DFT results

Ba2SeH2 (I4/mmm) was studied in DFT (PBEsol), where its CBM effective mass equals 0.45 m_0.
ordered In0.25Ga0.25Al0.5P (Amm2) (-0.5% (001) biaxial strain) was studied in DFT (PBEsol), where its mean atomic volume equals 21 Å3/atom.
Within DFT (LDA), TaMo5 (Cmmm) is found to have a mean density of states in a window of roughly ±0.2 eV centred on E_F of 0.515 states/eV per atom.
Within OFR2, ordered In0.25Ga0.5Al0.25 (P4/mmm) (remark: doubtful) is found to have an average band velocity magnitude at E_F of 11.28 10⁵ m/s.